First-principles data

Q: What does DFT-r2SCAN give for LiLaTi2O6 (Pmmm) (element: Li)?
A: The average Li intercalation voltage is 0.98 V.